According to evGW0@r2SCAN, ordered AuBr$_{0.5}$I$_{0.5}$ [P$\bar{4}$2$_1$m, no. 113] (uniaxial strain ε = +1% along [110]) has a calculated bandgap of 2.6 eV.
According to WC, ordered LiMg$_{0.5}$Hg$_{0.5}$Sb [P$\bar{4}$m2, no. 115] (remark: doubtful: the gap is so narrow that the bands may be crossed or inverted) has a calculated direct gap E$_g$,dir of 0.081 eV.
According to HSE06, Zr$_2$NbAuN [P4/mmm, no. 123] has a calculated bandgap of 0.0 eV.
According to r2SCAN, Fe$_3$PbSi$_2$ [P$\bar{6}$m2, no. 187] has a DOS within ~0.2 eV of E$_F$ of 0.455 states/eV per atom, a spin polarization around the Fermi energy of 11.06 % and a largest local magnetic moment (spin contribution) of 2.488 μ_B.